DFT results

Q: What does r²SCAN with HSE06 band edges give for iron on the gallium site (Fe$_\text{Ga}$) in monoclinic GaAl$_{3}$N$_{4}$ (space group Pm, monoclinic)?
A: The E(+2/+1) - E$_{VBM}$ is 0.33 eV, the E$_{CBM}$ - E(+2/+1) is 4.60 eV, the E(+1/0) - E$_{VBM}$ is 0.97 eV, the E$_{CBM}$ - E(+1/0) is 3.96 eV, the E(0/−1) - E$_{VBM}$ is 3.65 eV and the E$_{CBM}$ - E(0/−1) is 1.28 eV.

Task: estimate the HSE06 result for O vacancy in Cs3LiTi7O16 (space group P1) (site 1a at 0.15 0.44 0.23) (remark: further charges may be stable).
Answer: E(+2/+1) - E$_{VBM}$ 3.62 eV and E$_{CBM}$ - E(+2/+1) 0.94 eV

Q: What does r²SCAN with HSE06 band edges give for zirconium on the hafnium site (Zr$_\text{Hf}$) in polar orthorhombic HfO$_{2}$ (space group Pca2$_{1}$, orthorhombic) (remark: further charges may be stable)?
A: The E(0/−4) - E$_{VBM}$ is 5.47 eV and the E$_{CBM}$ - E(0/−4) is 0.62 eV.

Q: What does r²SCAN+rVV10 with HSE06 band edges give for a barium-site vacancy (V$_\text{Ba}$) in CaAl2Si2-type BaCd$_{2}$As$_{2}$?
A: The E(0/−1) - E$_{VBM}$ is 0.01 eV, the E$_{CBM}$ - E(0/−1) is 0.97 eV, the E(−1/−2) - E$_{VBM}$ is 0.05 eV and the E$_{CBM}$ - E(−1/−2) is 0.93 eV.

Task: estimate the HSE06 result for Cd on Pt's site in CdPtGeO5 (space group C2/c) (remark: further charges may be stable).
Answer: E(−1/−2) - E$_{VBM}$ 0.72 eV and E$_{CBM}$ - E(−1/−2) 1.65 eV

Task: estimate the r²SCAN+rVV10 with HSE06 band edges result for lithium on the strontium site (Li$_\text{Sr}$) in monoclinic Sr$_{2}$ZnBiP (space group P2$_{1}$/m, monoclinic) (Wyckoff position 2e at (0.19, 0.25, 0.39)).
Answer: E(0/−1) - E$_{VBM}$ 0.01 eV and E$_{CBM}$ - E(0/−1) 0.83 eV

Q: What does DD-RSH-CAM give for C on O's site in BaMo4O8(PO4)2 (space group I-42m) (site 8i at 0.13 0.13 0.59) (remark: further charges may be stable)?
A: The E(0/−1) - E$_{VBM}$ is 3.01 eV, the E$_{CBM}$ - E(0/−1) is 1.45 eV, the E(−1/−2) - E$_{VBM}$ is 4.08 eV and the E$_{CBM}$ - E(−1/−2) is 0.38 eV.

Q: What does r²SCAN with HSE06 band edges give for magnesium on the scandium site (Mg$_\text{Sc}$) in perovskite YScO$_{3}$?
A: The E(0/−1) - E$_{VBM}$ is 0.77 eV and the E$_{CBM}$ - E(0/−1) is 5.56 eV.

Q: What does DD-RSH-CAM give for the vacancy (V$_\text{B}$) in gamma-B (4g site at (0.33, 0.98, 0))?
A: The E(+1/0) - E$_{VBM}$ is 1.01 eV, the E$_{CBM}$ - E(+1/0) is 1.11 eV, the E(0/−1) - E$_{VBM}$ is 1.73 eV and the E$_{CBM}$ - E(0/−1) is 0.39 eV.

Q: What does HSE06 give for niobium on the uranium site (Nb$_\text{U}$) in tetragonal Li$_{4}$UO$_{5}$ (space group I4/m, tetragonal)?
A: The E(+1/−1) - E$_{VBM}$ is 1.02 eV and the E$_{CBM}$ - E(+1/−1) is 3.02 eV.

Q: What does DD-RSH-CAM give for Mg on In's site in Y3InO6 (space group R-3) (site 3a at 0 0 0)?
A: The E(+1/−1) - E$_{VBM}$ is 1.84 eV and the E$_{CBM}$ - E(+1/−1) is 4.74 eV.

Q: What does r²SCAN with HSE06 band edges give for antisite phosphorus on the germanium sublattice (P$_\text{Ge}$) in monoclinic AgGeSiP$_{3}$ (space group Cm, monoclinic)?
A: The E(0/−1) - E$_{VBM}$ is 0.12 eV and the E$_{CBM}$ - E(0/−1) is 0.20 eV.